DFT results

We ran CAM-B3LYP on Al1 As2 Ga3 In1 Sb3 in Cm, #8 (at 4.5 GPa) (remark: doubtful: the k-points may have missed a band edge, or a crossing of bands) and found that its calculated bandgap energy is 3.94 eV.
When Ti2Sn2Te3SSe4 in P1 is calculated with DFT (PBEsol), the polycrystalline transverse sound velocity is 1.285 km s⁻¹ and the Debye characteristic temperature from elastic data is 136.7 K.
We ran DD-r²SCANH on Ag1 Sc1 Se1 Te1 in R-3m, #166 (at 0.5 GPa) and found that its calculated direct gap Eg,dir is 1.992 eV.
We ran r²SCAN+D3(BJ)-ATM+SOC on ordered Ta0.75Nb0.25 in Cmcm, #63 and found that its formation energy is 0.00 eV per atom.
We ran DD-RSH-CAM on Al2 S1 Se2 in C2/m, #12 and found that its calculated direct gap Eg,dir is 2.250 eV.
When Ni3 Pt1 in R-3m, #166 is calculated with r2SCAN meta-GGA, the minimum optical phonon frequency ω_min at the Γ point (imaginary modes negative) is 83.11 cm^-1.
When Na2TeCl4I2 in I4/m is calculated with r²SCAN-L (remark: doubtful), the me* is 0.19 m₀.
We ran r2SCAN meta-GGA on Rb2Ca2SbBi in P4mm (-1.5% uniaxial strain along [100]) and found that its static dielectric constant is 10.6.
We ran HISS on C2 Hf3 N1 in I4/mmm, #139 and found that its minimum optical phonon frequency ω_min at the Γ point (imaginary modes negative) is 141.7 cm^-1.
We ran r²SCAN+D3(BJ) on Al1 Sb1 Se1 Si1 in P3m1, #156 and found that its mass per unit volume is 3.937 g/cm3, its nearest-neighbor distance averaged over all atoms is 2.465 Å, its length of lattice vector a is 3.894 Å and its average distance from the Sb site to its 3 nearest neighbors is 2.571 Å.
When Mg1 Pb3 Se4 in P4/mmm, #123 is calculated with GFN1-xTB (tight binding), the G_Hill is 36.19 GPa, the Young's modulus E in the Hill approximation is 94.65 GPa, the elastic stiffness constant C11 is 131.8 GPa, the elastic stiffness constant C12 is 96.98 GPa, the elastic stiffness constant C13 is 26.03 GPa and the elastic stiffness constant C33 is 177.3 GPa.
When Al1 Hf1 Na1 O6 Pb1 in R3, #146 is calculated with evGW0@PBEsol, the calculated bandgap energy is 3.38 eV.
When F2 H1 Tl1 in R-3m, #166 is calculated with DFT-LDA (remark: doubtful: it includes the strain energy of another functional's geometry), the formation energy is -1.85 eV per atom.
When HfPd2Au in Fmmm is calculated with HSE06 hybrid DFT, the D(E) averaged from about 0.4 eV below to about 0.4 eV above EF is 0.251 states/eV per atom.
We ran HSE06 hybrid DFT on Cs3SeO4F in P-43m (on the lattice of Cs3TeO4F) and found that its nearest-neighbor distance averaged over all atoms is 2.297 Å and its average distance from the Se site to its 4 nearest neighbors is 1.646 Å.
We ran r2SCAN meta-GGA on ordered In0.5Al0.5Sb in Cmmm, #65 and found that its Drude plasma energy ħω_p averaged over directions is 6.794 eV and its directionally averaged resistivity–mean free path product is 11.39 10⁻¹⁶ Ω m².